DFT results

We ran BEEF-vdW on InGaTe5 [Cmc2_1, orthorhombic] (remark: doubtful: it includes the strain energy of another functional's geometry) and found that its formation enthalpy is -0.2 eV per atom.

When ordered YTe0.5S0.5 [P6_3/mmc, hexagonal] is calculated with r²SCAN+SOC (remark: doubtful: it includes the strain energy of another functional's geometry), the formation enthalpy is -2.0 eV per atom.

When Hf2ZrTiSe8 [P2, monoclinic] is calculated with r²SCAN+D3(BJ), the formation enthalpy is -1.5 eV per atom.

We ran rMS-RPBEl on Fe2PdB2 [P4/mbm] and found that its formation enthalpy is -0.1 eV per atom.

When Mo3Pt2N [P4132] is calculated with MACE-MPA-0 (machine-learned potential), the formation enthalpy is -0.4 eV per atom.

When Sr5Ga2 [C2/c, monoclinic] is calculated with r²SCAN+D3(BJ), the formation enthalpy is -0.3 eV per atom.

When SrAgCrSe3 [P21/m] is calculated with DFT-PBEsol, the formation enthalpy is -0.8 eV per atom.

When Y5Ga4 [C2/m] is calculated with optB88-vdW (remark: doubtful: it includes the strain energy of another functional's geometry), the formation enthalpy is -0.6 eV per atom.

When Fe5Co4Ni [P4/m, tetragonal] is calculated with TM (remark: doubtful: it includes the strain energy of another functional's geometry), the formation enthalpy is -0.1 eV per atom.

When AgSnCrSe3 [Cmcm, orthorhombic] is calculated with vdW-DF2 (remark: doubtful: it includes the strain energy of another functional's geometry), the formation enthalpy is -0.3 eV per atom.

We ran r²SCAN+SOC on SrCu2In5 [C2/m] and found that its formation enthalpy is -0.3 eV per atom.

We ran DFT (LDA) on LaH2Cl [R-3m, rhombohedral] (remark: doubtful: it includes the strain energy of another functional's geometry) and found that its formation enthalpy is -1.4 eV per atom.

We ran DFT-PBEsol on ScTlGeBr6 [P312, trigonal] and found that its formation enthalpy is -1.3 eV per atom.

We ran PET-MAD-S 1.6 (machine-learned potential) on Pt2AuTe3 [P-3m1, trigonal] and found that its formation enthalpy is -0.3 eV per atom.

When Sn2TiTe3Se3 [P1] is calculated with MACE-MPA-0 (machine-learned potential) (remark: doubtful: it includes the strain energy of another functional's geometry), the formation enthalpy is -0.4 eV per atom.

When Au2AsPO8 [P-4, tetragonal] is calculated with WC, the formation enthalpy is -0.9 eV per atom.

We ran DFT-HSE06 on Ba2SrMg [P4mm] (remark: doubtful: it includes the strain energy of another functional's geometry) and found that its formation enthalpy is 0.0 eV per atom.

We ran rev-vdW-DF2 on BiSbSeTe2 [R3m] and found that its formation enthalpy is -0.2 eV per atom.

We ran SevenNet-l3i5 (machine-learned potential) on CsK2CdF5 [Immm, orthorhombic] and found that its formation enthalpy is -2.6 eV per atom.

We ran DFT-HSE06 on ordered CdS0.2Se0.8 [I-4, tetragonal] and found that its formation enthalpy is -0.8 eV per atom.

When a freestanding sheet of Hf3Zr2S9Te [Cm, monoclinic] (1 ML) is calculated with rVV10, the formation enthalpy is -1.5 eV per atom.

We ran DFT-PBEsol on Tl2HgSiTe4 [I-42m, tetragonal] and found that its formation enthalpy is -0.2 eV per atom.

We ran r²SCAN+rVV10 on Ta8In2SnPbC4 [Imm2, orthorhombic] (remark: doubtful: it includes the strain energy of another functional's geometry) and found that its formation enthalpy is -0.4 eV per atom.

When HfTiPt3Ni3 [Fmmm, orthorhombic] is calculated with DFT-r2SCAN, the formation enthalpy is -0.8 eV per atom.

When a freestanding sheet of Mo3S2Se3Te [Cm, monoclinic] (1 ML) is calculated with rev-vdW-DF2 (remark: doubtful: it includes the strain energy of another functional's geometry), the formation enthalpy is -0.6 eV per atom.

We ran DFT-r2SCAN on MgPd6Zn5 [Cmmm, orthorhombic] and found that its formation enthalpy is -0.6 eV per atom.

We ran vdW-DF on RbAg3Se2 [P-3m1, trigonal] (remark: doubtful: it relaxed to a cell whose proportions differ from the given one's by over 8%) and found that its formation enthalpy is -0.5 eV per atom.

When Sr2Pd2Ga [Immm, orthorhombic] is calculated with DFT (LDA), the formation enthalpy is -0.7 eV per atom.

When Au4Si [I-42m] is calculated with DFT-PBEsol, the formation enthalpy is 0.0 eV per atom.

When Ge2C [I-4m2, tetragonal] is calculated with optPBE-vdW (remark: doubtful: it includes the strain energy of another functional's geometry), the formation enthalpy is 0.5 eV per atom.

We ran DFT-r2SCAN on YSc2Pd4In [R-3m] and found that its formation enthalpy is -0.9 eV per atom.

We ran DFT (LDA) on Hf2Ir [I4/mmm] (remark: doubtful: it includes the strain energy of another functional's geometry) and found that its formation enthalpy is -0.7 eV per atom.